{"compound": "orthorhombic AlMo₂V", "space_group": "Ama2", "method": "r2SCAN meta-GGA", "nearest neighbours (V–Mo) [Å]": 2.43, "nearest neighbours (Mo–Mo) [Å]": 2.47, "nearest neighbours (V–Al) [Å]": 2.70}